First-principles data

orthorhombic LaMnInO<sub>5</sub> (space group No. 55) was studied in Boltzmann equation in r2SCAN+U (remark: without scattering by spins), where its r2SCAN+U Boltzmann-transport phonon thermal conductivity anisotropy factor (highest/lowest direction) at T = 300 K equals 1.52, its smallest principal value of the lattice thermal conductivity tensor at 300 K from the Boltzmann transport equation with r²SCAN+U equals 6.87 W/m-K and its average κ<sub>lat</sub> (r2SCAN+U, 300 K) equals 8.36 W/m-K.
Within DFT-r2SCAN, the (01-12) surface of Ho4BS3 (space group R-3m) is found to have a γ<sub>surf</sub> of 0.95 J/m2.
Within DFT-r2SCAN, Zn3WN4 (space group Pmn21) is found to have a density of 7.43 g/cm^3, an energy above the lowest-energy combination of other phases of -188 meV atom⁻¹ and a cohesive energy of 4.36 eV/atom.
tetragonal Ga<sub>2</sub>GeS (space group No. 122) was studied in r2SCAN+rVV10, where its density equals 4.65 g/cm^3, its energy above the lowest-energy combination of other phases equals 15 meV atom⁻¹ and its cohesive energy equals 3.67 eV/atom.
Within derived from Berry phases for the Born charges (r2SCAN+U), cubic In<sub>2</sub>V<sub>2</sub>O<sub>7</sub> (space group No. 227) is found to have a maximum principal-axis Born charge Z* for V of 7.08 e.
Within Boltzmann transport with scattering in proportion to the density of states (r2SCAN's bands fitted to HSE06's, with spin-orbit coupling), monoclinic Sr<sub>4</sub>Cu<sub>2</sub>O<sub>7</sub> (space group No. 14) (temperature: 300, bands: hse06, doping: 20) is found to have a thermoelectric power for 10²⁰ electrons/cm³ at 300 K assuming a relaxation time inversely proportional to the density of states of -227 μV/K and a S (p = 10²⁰ cm⁻³, T = 300 K, τ⁻¹ ∝ DOS) of 164 μV/K.
Within DFT-r2SCAN, monoclinic BaY<sub>4</sub>Si<sub>5</sub>O<sub>17</sub> (space group No. 11) is found to have a mean free path above which phonons carry half of the heat at 300 K (Boltzmann transport, r²SCAN) of 5.8 nm and a τ<sub>4ph</sub>⁻¹/τ<sub>tot</sub>⁻¹ for heat-carrying modes (r2SCAN-BTE, T = 300 K) of 21.6 %.
cubic CaAcHg<sub>2</sub> (space group No. 225) was studied in r2SCAN+rVV10, where its ΔE<sub>f</sub> equals -0.63 eV/atom.